First-principles data

| compound | space group | method | result |
|---|---|---|---|
| Pd4Te | Fdd2, #43 | DFT (r2SCAN) | mean Pd Bader volume 16.1 Å³; mean Te Bader volume 18.6 Å³ |
| Ca2ZnIn3 | Pmm2, #25 | DFT (r2SCAN) | mean Ca Bader volume 15.2 Å³; mean Zn Bader volume 24.7 Å³; mean In Bader volume 32.5 Å³ |
| sodium zinc antimonide (NaZnSb) | P4/nmm, #129 | DFT (r2SCAN) | mean Na Bader volume 10.4 Å³; mean Zn Bader volume 17.1 Å³; mean Sb Bader volume 45.1 Å³ |
| Ba3Te2O9 | R-3c, #167 | DFT (r2SCAN) | mean Ba Bader volume 23.2 Å³; mean Te Bader volume 9.0 Å³; mean O Bader volume 14.1 Å³ |
| Ti2Ge3 | Cmce, #64 | DFT (r2SCAN) | mean Ti Bader volume 10.9 Å³; mean Ge Bader volume 20.7 Å³ |
| Rb4AuBr7 | C2/m, #12 | r2SCAN+rVV10 | mean Rb Bader volume 29.1 Å³; mean Au Bader volume 27.4 Å³; mean Br Bader volume 40.4 Å³ |
| TlAgCaF6 | P42nm | DFT (r2SCAN) | mean Tl Bader volume 15.4 Å³; mean Ag Bader volume 20.4 Å³; mean Ca Bader volume 12.1 Å³; mean F Bader volume 16.7 Å³ |
| Dy2CdS4 | Fd-3m | r2SCAN+rVV10 | mean Dy Bader volume 15.4 Å³; mean Cd Bader volume 21.1 Å³; mean S Bader volume 30.8 Å³ |
| Tl3Ac2BiS6 | C2/m, #12 | r2SCAN+rVV10 | mean Tl Bader volume 31.5 Å³; mean Bi Bader volume 22.6 Å³; mean Ac Bader volume 24.8 Å³; mean S Bader volume 31.0 Å³ |
| Er3Cu4Ge4 | Immm, #71 | DFT (r2SCAN) | mean Er Bader volume 15.5 Å³; mean Cu Bader volume 14.3 Å³; mean Ge Bader volume 20.9 Å³ |
| Nb12InSn3 | Pmmm | DFT (r2SCAN) | mean Nb Bader volume 17.6 Å³; mean In Bader volume 20.8 Å³; mean Sn Bader volume 22.3 Å³ |
| La3Pt2Si3 | Cmcm, #63 | DFT (r2SCAN) | mean La Bader volume 22.3 Å³; mean Pt Bader volume 26.5 Å³; mean Si Bader volume 22.3 Å³ |
| Ca2Pd6Ge | C2/m, #12 | DFT (r2SCAN) | mean Ca Bader volume 13.0 Å³; mean Pd Bader volume 20.2 Å³; mean Ge Bader volume 14.8 Å³ |
| C30H36S4 | P-1, #2 | r2SCAN+rVV10 | mean C Bader volume 9.9 Å³; mean H Bader volume 6.7 Å³; mean S Bader volume 25.6 Å³ |
| Zr3Ru | Immm | DFT (r2SCAN) | mean Zr Bader volume 18.0 Å³; mean Ru Bader volume 26.3 Å³ |
| Zr6C2N | P-31m | DFT (r2SCAN) | mean Zr Bader volume 18.6 Å³; mean C Bader volume 14.8 Å³; mean N Bader volume 12.6 Å³ |
| Sc3Zn7Ga4 | C2/m, #12 | DFT (r2SCAN) | mean Sc Bader volume 12.1 Å³; mean Zn Bader volume 16.3 Å³; mean Ga Bader volume 19.4 Å³ |
| La4AgAu3 | Pm, #6 | DFT (r2SCAN) | mean La Bader volume 24.6 Å³; mean Ag Bader volume 28.9 Å³; mean Au Bader volume 31.8 Å³ |
| MnSbO2At | P21/m, #11 | r2SCAN+rVV10 | mean Mn Bader volume 12.7 Å³; mean Sb Bader volume 19.9 Å³; mean O Bader volume 14.2 Å³; mean At Bader volume 47.3 Å³ |
| TiFe6Ge | P4/mmm, #123 | DFT (r2SCAN) | mean Ti Bader volume 9.4 Å³; mean Fe Bader volume 12.4 Å³; mean Ge Bader volume 15.0 Å³ |
| C12H12N4NiO4 | Fddd, #70 | r2SCAN+rVV10 | mean Ni Bader volume 9.1 Å³; mean C Bader volume 9.3 Å³; mean O Bader volume 15.4 Å³; mean N Bader volume 15.7 Å³; mean H Bader volume 5.3 Å³ |
| CaLa3Ni14 | R3m, #160 | DFT (r2SCAN) | mean Ca Bader volume 12.1 Å³; mean La Bader volume 19.4 Å³; mean Ni Bader volume 13.6 Å³ |
| Na2Pb(OH)6 | R-3 | r2SCAN+rVV10 | mean Na Bader volume 8.0 Å³; mean Pb Bader volume 14.0 Å³; mean O Bader volume 16.5 Å³; mean H Bader volume 2.4 Å³ |
| Ga4O3(BO3)2 | C2/m, #12 | DFT (r2SCAN) | mean Ga Bader volume 7.7 Å³; mean B Bader volume 1.8 Å³; mean O Bader volume 14.8 Å³ |